DFT results

When an ordered alloy with arsenic at a site fraction x = 1/16 on the germanium sublattice of germanium (space group Fd-3m, No. 227) (neutral Ge<sub>15</sub>As supercell, space group F-43m, uniaxial tension along [111], all other stress components relaxed) is calculated with r2SCAN, the smallest germanium–arsenic separation at maximum stress between atoms that were neighbours at zero strain is 2.51 Å, the maximum Ge–As bond length at peak stress (bonds as defined in the unstrained crystal) is 3.11 Å, the minimum Ge–Ge distance at maximum stress among atoms that are neighbors in the unstrained crystal is 2.46 Å and the length of the longest original Ge–Ge bond at the stress maximum is 2.87 Å.